Simulation summary

| Compound | Symmetry | System | Method | Result |
|---|---|---|---|---|
| intermetallic Ni2CuInBi | P3m1, #156 | - | SevenNet-0 (machine-learned potential) | bulk modulus 73 GPa |
| GeSi7 | Amm2 | +1% uniaxial strain along [001] | PBEsol | lowest optical phonon at the zone centre (negative if imaginary) 83.01 cm⁻¹ |